{"formula": "the reaction MoO(CH2CHCHCH2)* → Mo(CH2CHCHCH2)* + O* on Mo(110)", "xc": "harmonic transition-state theory on optB88-vdW//rev-vdW-DF2", "remark": "the same calculation in rev-vdW-DF2 missed its lab check on barriers; no saddle was found on the path", "log10 of the reverse reaction rate per site in s⁻¹ at unit coverages and 300 °C": 7.3}